DFT results

crystal; symmetry; theory; result
Ca8N4Se; F-43m; r2SCAN; "nearest-neighbour Ca–N distance 2.46 Å; nearest-neighbour Ca–Se distance 2.70 Å"
Rb3Y2BiSe6; C2/m; r2SCAN+rVV10; "nearest-neighbour Y–Se distance 2.89 Å; nearest-neighbour Bi–Se distance 2.95 Å; nearest-neighbour Rb–Se distance 3.37 Å"
CaCu2In5; Immm; r2SCAN; "nearest-neighbour Cu–In distance 2.59 Å; nearest-neighbour Ca–Cu distance 3.43 Å"
K3Cu2MgF9; Pmmm; r2SCAN+U; "nearest-neighbour Cu–F distance 1.94 Å; nearest-neighbour Mg–F distance 1.94 Å; nearest-neighbour K–F distance 2.80 Å"
CsTlSiSe3; P-1; r2SCAN+rVV10; "nearest-neighbour Si–Se distance 2.23 Å; nearest-neighbour Tl–Se distance 3.02 Å; nearest-neighbour Cs–Se distance 3.56 Å"
TaNbVMo; F-43m; r2SCAN; "nearest-neighbour Nb–V distance 2.78 Å; nearest-neighbour Ta–Mo distance 2.78 Å; nearest-neighbour Ta–V distance 2.78 Å"
C20H13I; R-3; r2SCAN+rVV10; "nearest-neighbour C–H distance 1.08 Å; C–C nearest-neighbor distance 1.38 Å; nearest-neighbour C–I distance 2.16 Å"
LaNiAsO; P4/nmm; r2SCAN; "nearest-neighbour Ni–As distance 2.33 Å; nearest-neighbour La–O distance 2.38 Å"